DFT results

tetragonal Ir<sub>2</sub>KAs<sub>2</sub> (I4/mmm) | r²SCAN | density 8.79 g/cm³ | energy above competing phases -91 meV/atom | cohesive energy 4.71 eV/atom | states at Fermi level 0.25 per eV per atom
Rb3Au3Bi2 (R-3m) | r²SCAN | density 7.61 g/cm³ | cohesive energy 2.58 eV/atom